First-principles data

With binary-encounter-Bethe (BEB) theory on Hartree-Fock orbitals with an ωB97M-V threshold, we obtain for gaseous AlMe(NEt2) (name: (diethylamido)(methyl)aluminium) (remark: not checked against measurements) a total electron-impact ionization cross section at 50 eV of 18.4 Å², a total electron-impact ionization cross section at 70 eV of 19.2 Å², a total electron-impact ionization cross section at 100 eV of 18.5 Å², a total electron-impact ionization cross section at 200 eV of 14.4 Å², a total electron-impact ionization cross section at 500 eV of 8.34 Å² and a total electron-impact ionization cross section at 1000 eV of 5.02 Å².